Calculated properties

TiZrMg₂O₆ (space group P4/mmm) / GW (G0W0@r2SCAN) / calculated band gap: 1.72 eV
TlAgNaPO₄ (space group I4̄), on the lattice of KNaTlPO4 / PBEsol / electron effective mass: 0.64 electron masses
ZnNiPtTi (space group I4̄m2) / WC / volume: 13.3 Å³ per atom
Ba2PbWO6 (space group C2/m) / PBEsol / volume: 15.9 Å³ per atom